DFT results

Formula; Symmetry; System; Functional; Result
ZrV5; No. 65; -; GGA-PBEsol; DOS near E_F (about ±0.2 eV) 1.724 states/eV per atom
In3Se4; No. 166; -2.4% [1-100] uniaxial strain; r2SCAN+D3(BJ); "DOS near E_F (about ±0.2 eV) 0.155 states/eV per atom; strain energy 3.883 meV atom⁻¹; uniaxial stress (tension positive) -2.001 GPa"
TiPd2; No. 139; P = 20 GPa; HSE06 hybrid DFT; "DOS near E_F (about ±0.2 eV) 0.391 states/eV per atom; average band velocity magnitude at E_F 5.468 10⁵ m/s"
CaCoGe; No. 12; P = 6 GPa; AM05; "DOS near E_F (about ±0.2 eV) 0.665 states/eV per atom; enthalpy difference with respect to the P4/nmm structure 128.6 meV atom⁻¹"